Calculated properties

| Formula | Symmetry | System | experiment | Functional | Remark | Result |
|---|---|---|---|---|---|---|
| chalcopyrite magnesium germanium arsenide | - | Pd-on-Ge substitution (PdGe), 1 in 8 | - | DFT-r2SCAN | - | calculated largest E_g near the Fermi energy 0.582 eV; calculated E_LUMO − E_HOMO 0.000 eV |
| monoclinic In2Ag2SiSe6 | Cc | Ti-on-In substitution (TiIn) (site 1 of 2), 1 in 8 | undoped In2Ag2SiSe6 (Cc): optical gap = 1.72 eV (single crystal, 200 K) | DFT-HSE06 | - | calculated largest E_g near the Fermi energy 1.567 eV; calculated E_LUMO − E_HOMO 1.567 eV; net spin magnetic moment per cell 1 Bohr magnetons; largest single-site spin moment (m_max) 0.907 Bohr magnetons |
| tetragonal InCuCl4 | I-4 | Al-on-In substitution (AlIn), 20% Al | - | DD-r2SCANH | doubtful | calculated largest E_g near the Fermi energy 4.213 eV |
| cinnabar CdTe | P3121 | - | CdTe (zinc blende, F-43m): band gap = 1.5 eV | WC | - | calculated largest E_g near the Fermi energy 0.217 eV; calculated E_LUMO − E_HOMO 0.217 eV |